Calculated properties

With HSE06, we obtain for interstitial Au in Aurivillius-phase SrBi2Ta2O9 in Cmc21 (remark: this charge state isn't settled) a closest gold–oxygen distance, charge state +5 of 1.97 Å, a closest gold–oxygen distance, charge state +3 of 1.96 Å, a closest gold–oxygen distance, charge state +1 of 1.99 Å and a closest gold–oxygen distance, charge state -1 of 2.60 Å.